First-principles data

r2SCAN run on ZnCdSn2P3As in #1, under biaxial strain of +2% in the (001) plane, other dimensions fixed finished: energy relative to the unstrained cell = 8.643 meV/atom, mean in-plane stress, positive in tension = 2.678 GPa
r2SCAN+D3(BJ) run on SrO2 in #63, +2.25% [001] uniaxial strain finished: energy relative to the unstrained cell = 4.076 meV/atom, uniaxial stress, positive in tension = 3.280 GPa